DFT results

With r2SCAN molecular dynamics, we obtain for one impact of a neutral 35 eV Ar atom on bare Mo(110) (incident along the normal, aimed at a point 0.1 Å from the middle of the widest gap between the top atoms, on a line that passes 1.56 Å from Mo at the top and 1.72 Å from Mo at the top, slab at 0 K, depths below the host's highest atom, negative above it) (remark: one trajectory, not a mean) a distance from the projectile to its nearest atom (at 34.9 fs) of 1.74 Å, a distance from the projectile to its nearest atom (at 47.7 fs) of 1.69 Å, a distance from the projectile to its nearest atom (at 71 fs) of 2.46 Å, a distance from the projectile to its nearest atom (at 103.4 fs) of 2.85 Å, a distance from the projectile to its nearest atom (at 132.3 fs) of 3.55 Å and a distance from the projectile to its nearest atom (at 160.6 fs) of 4.57 Å.

Calculations on one impact of a neutral 25 eV Br atom on rearranged form of bare β-Si3N4(0001) (incident along the normal, on a line that passes 1.78 Å from N 0.8 Å below the top and 0.46 Å from Si 1.9 Å below the top, slab at 0 K, depths below the host's highest atom, negative above it) with r2SCAN molecular dynamics (remark: one trajectory, not a mean) yield a distance from the projectile to its nearest atom (at 54.4 fs) of 2.18 Å, a distance from the projectile to its nearest atom (at 95.7 fs) of 2.42 Å, a distance from the projectile to its nearest atom (at 193.9 fs) of 2.82 Å, a distance from the projectile to its nearest atom (at 309.4 fs) of 2.14 Å, a distance from the projectile to its nearest atom (at 443.6 fs) of 2.31 Å and a distance from the projectile to its nearest atom (at 575.5 fs) of 2.34 Å.

Calculations on one impact of a neutral 25 eV Ar atom on α-cristobalite SiO2(101) with 2.4 trimethylsilyl ether groups/nm² and 2.4 OH/nm² (incident along the normal, on a line that passes 1.79 Å from H 0.4 Å above the top and 1.19 Å from H 0.1 Å below the top, slab at 0 K, depths below the host's highest atom, negative above it) with r2SCAN molecular dynamics (remark: one trajectory, not a mean) yield a distance from the projectile to its nearest atom (at 1.2 fs) of 3.00 Å, a distance from the projectile to its nearest atom (at 7.1 fs) of 2.64 Å, a distance from the projectile to its nearest atom (at 13 fs) of 2.23 Å, a distance from the projectile to its nearest atom (at 19 fs) of 1.87 Å, a distance from the projectile to its nearest atom (at 25.1 fs) of 1.86 Å and a distance from the projectile to its nearest atom (at 31.5 fs) of 2.11 Å.